Simulation summary

1. amorphous In-Ga-Zn oxide (In:Ga:Zn = 3:1:2), In atom (bonded to 5 O; 3.85 Å from the defect) at an O vacancy (charge +2; the missing O was bonded to 3 In and 1 Zn; nearest metals In at 2.4 Å, In at 2.5 Å, In at 2.6 Å, Zn at 2.8 Å and In at 3.5 Å): HSE06 on r2SCAN geometries (remark: such values missed their lab check, which had only other elements; a learned potential made the glass) QCC C_Q for In-115 365 MHz
2. Si(001)-(2×1):Cl, reaction AsH3(g) + Cl* → AsH2* + HCl(g) (exchange with a surface group; the two bonds swap partners) at a surface Ge atom next to Ge, 2.36 nm² cell: rev-vdW-DF2//r2SCAN+rVV10 (remark: not checked against measurements) pre-reaction adsorption energy, negative when bound -0.13 eV, energy of the separated products relative to the separated reactants -0.05 eV, energy of the adsorbed products relative to the separated reactants, before desorption 0.16 eV
3. amorphous In-Ga-Zn-O (In:Ga:Zn = 2:1:2), O atom (bonded to 2 In and 1 Ga; 3.44 Å from the defect) at an O vacancy holding one H (charge -1; as H on metal; the missing O was bonded to 3 In; nearest metals In at 2.1 Å, In at 2.1 Å, In at 2.2 Å, Ga at 3.3 Å and In at 3.3 Å): r2SCAN (remark: such values missed their lab check; a learned potential made the glass; metals trap two of the electrons, and in HSE06 such forms are almost never as stable as charge +1) ¹⁷O C_Q 4.41 MHz, η<sub>Q</sub> 0.48
4. (NH<sub>2</sub> + H)/AlN(10-10) (one Al-NH<sub>2</sub> bond per top Al, one N-H bond per top N), surface N atom (bonded to 2 H and Al, and to Al of the adsorbate; donating 2 H bonds to N; level with the adsorbate-free surface's top heavy atom) beside the adsorbed product of the step N-AlEt2* + NH3 → N-AlEt(NH2)* + C2H6 (earlier: AlEt3 monomer binds at N-H and loses Et as C2H6), coverage 1.08 per nm²: PBEsol ΔSCF on r2SCAN+rVV10 geometries (remark: its lab check passed, but had no case like this; the product may have lower forms) N 1s core-level binding energy (CLBE, from the surface's pre-adsorption vacuum level, aligned to one measured peak) 402.57 eV, N 1s binding energy shift relative to the substrate peak 1.63 eV